Calculated properties

tetragonal Ca2LaNiO5 in P4/mbm, tetragonal by the learned potential PET-OMATPES, at its own relaxed structure and not DFT's → equilibrium volume predicted by a machine-learned interatomic potential 12.52 Å³ per atom, ML-potential energy of formation for structures optimised with the same potential -2.690 eV/atom, ML-potential decomposition energy (negative if stable, all structures relaxed with the same potential) 118 meV per atom